When an isolated slab with 6 metal-atom layers built from bulk P42/nmc ZrO2 in the (101) orientation (indexed on a 3.6 × 3.6 × 5.2 Å cell, with 2 H2O taken up on each face, doped with 2 N for O and 1 O vacancy per 45 Å² cell, dopants in the middle layers) is calculated with LDA on r2SCAN+rVV10 geometries (remark: not checked against measurements), the solution energy with NH3 consumed and H2O released is 2.981 eV per N.